First-principles data

low-density amorphous InGaZnO4 (4.75 g/cm³), In atom (bonded to 5 O; 3.56 Å from the defect) at an O vacancy holding one H (charge +1; as H on metal; the missing O was bonded to 1 In and 3 Zn; nearest metals Zn at 1.9 Å, In at 1.9 Å, Zn at 2.0 Å, Zn at 3.1 Å and Zn at 3.2 Å) by DFT-r2SCAN (remark: not checked against measurements; a learned potential made the glass; without the cell's charged background, about 0.2 eV higher per unit of positive charge; with the core hole its sign may differ) -> ΔEB(In 1s, initial state) with respect to the pristine-film In average 0.05 eV, change in the atom's initial-state In 1s binding energy on introducing the defect -0.11 eV
In2O3 in the amorphous state, In atom (bonded to 5 O; 3.69 Å from the defect) at interstitial H (charge -1; as H on metal; nearest metals In at 1.8 Å, In at 2.0 Å, In at 2.2 Å, In at 3.0 Å and In at 3.4 Å) by DFT-r2SCAN (remark: not checked against measurements; a learned potential made the glass; usually not the lowest form at this charge; includes a lasting rearrangement of the glass; without the cell's charged background, about 0.2 eV higher per unit of positive charge; with the core hole its sign may differ) -> ΔEB(In 1s, initial state) with respect to the pristine-film In average -0.04 eV, change in the atom's initial-state In 1s binding energy on introducing the defect 0.06 eV